## W on Ta's site in amorphous Ta4N, mean over sites
PBEsol on r2SCAN geometries results
remark: not checked against measurements; a learned potential made the glass
formation energy of the substitutional atom, bulk W and Ta references: 0.49 eV

## Si in place of one W atom 1.2 Å below the Si-terminated tetragonal WSi2(112) surface, Si does not stay on-site when relaxed
RPBE on rescaled rev-vdW-DF2 geometries results
remark: the same calculation in rev-vdW-DF2 missed its lab check on pure metals
substitutional formation energy E_form (Si supplied by solid silicon, W removed to solid tungsten): 2.72 eV
E_segr from a like site at 5.1 Å depth to this site (negative if exothermic): -0.76 eV

## Ag in place of one Ru atom 2.2 Å below the Ru/Si-terminated CsCl-type RuSi(110) surface
rev-vdW-DF2 results
remark: this method missed its lab check on pure metals
substitutional formation energy E_form (Ag supplied by solid silver, Ru removed to solid ruthenium): 2.36 eV

## substitutional Sb at the Ti site 4.2 Å below the Al-terminated γ-TiAl(110) surface, 4-atom cell indexing
r2SCAN+rVV10 on rescaled rev-vdW-DF2 geometries results
remark: the same calculation in rev-vdW-DF2 missed its lab check on pure metals; the slab may have a lower magnetic state
substitution energy E_sub with SbH₃ gas minus 3/2 H₂ as the Sb reservoir and solid Ti as the Ti reservoir: -0.34 eV

## Co(0001) (FM state) with As on one Co site 1.9 Å deep
r2SCAN+rVV10 on rescaled rev-vdW-DF2 geometries results
remark: the same calculation in rev-vdW-DF2 missed its lab check on pure metals
formation energy of substitutional As on the Co site relative to AsH₃(g) − 3/2 H₂(g) and ferromagnetic Co(s): -0.24 eV
E_segr from a like site at 4.0 Å depth to this site (negative if exothermic): 0.28 eV

## substitutional N at a top-layer Al site of the Al-terminated NiAl(100) surface, N does not stay on-site when relaxed
rev-vdW-DF2 results
remark: this method missed its lab check on pure metals; the clean slab may be magnetic; metastable, as the impurity lies over 1 eV lower away from the site
substitution energy E_sub with NH₃ gas minus 3/2 H₂ as the N reservoir and solid Al as the Al reservoir: 2.46 eV

## Sb in place of one Rh atom 4.5 Å below the stepped Rh(211) surface
r2SCAN+rVV10 on rescaled rev-vdW-DF2 geometries results
remark: the same calculation in rev-vdW-DF2 missed its lab check on pure metals; the slab may have a lower magnetic state
substitution energy E_sub with SbH₃ gas minus 3/2 H₂ as the Sb reservoir and solid Rh as the Rh reservoir: -1.66 eV

## Zr substituted at the Ta position in non-crystalline Ta₄N₅, avg. over sites
PBEsol on r2SCAN geometries results
remark: not checked against measurements; a learned potential made the glass
formation energy of the substitutional atom, bulk Zr and Ta references: -1.11 eV

## Br in place of one Si atom 4.5 Å below the Si-terminated hexagonal MoSi2(10-11) surface
r2SCAN+rVV10 on rescaled rev-vdW-DF2 geometries results
remark: the same calculation in rev-vdW-DF2 missed its lab check on pure metals
substitution energy ΔE_sub (Br source: HBr gas minus 0.5 H₂, Si sink: solid Si): 4.56 eV

## P substituting for one Co atom at a depth of 3.8 Å in Co/Si-terminated CoSi₂(110)
BEEF-vdW on rescaled rev-vdW-DF2 geometries results
remark: the same calculation in rev-vdW-DF2 missed its lab check on pure metals
formation energy of substitutional P on the Co site relative to PH₃(g) − 3/2 H₂(g) and ferromagnetic Co(s): 1.46 eV

## Sn_Ru defect 4.6 Å below the Ru(10-10) surface
BEEF-vdW on rescaled rev-vdW-DF2 geometries results
remark: the same calculation in rev-vdW-DF2 missed its lab check on pure metals
substitutional energy of Sn at the Ru site (reference states: crystalline α-Sn and Ru): 0.74 eV

## Ni_Mo defect 4.4 Å below the Mo(110) surface
RPBE on rescaled rev-vdW-DF2 geometries results
remark: the same calculation in rev-vdW-DF2 missed its lab check on pure metals
substitution energy relative to bulk Mo and ferromagnetic bulk Ni: 0.81 eV